At the GW (G0W0 from PBE) level, SrSc$_2$SnO$_6$ (space group R32) (pressurized to 8 GPa) shows a calculated direct gap E$_g$,dir of 2.487 eV.
According to DFT-PBE, NaSb3O9 (space group P6/mmm) (+2% biaxial strain in the (0001) plane, other dimensions held) has an average in-plane stress (tensile positive) of 6.144 GPa.